DFT results

Sc$_3$RhGa$_{12}$ in P4/mmm, #123
functional: r²SCAN
V/N: 16 Å^3/atom

KSrAs in Pnma
functional: r2SCAN+rVV10
V/N: 33 Å^3/atom